DFT results

formula, case, method, remark, mean ICOHP of the intact back bonds to Zr before the modification (surface O bonded to 1 H of the added atoms) [eV], mean ICOHP of the intact back bonds to Zr after the modification (surface O bonded to 1 H of the added atoms) [eV]
bare m-ZrO2(001) + 5.6 HF(ads)/nm² in a rearranged geometry, 1.07 nm² slab cell, r²SCAN+rVV10, "a rebuilt layer, which a real surface needn't reach; from a provisional projection", -6.71, -3.89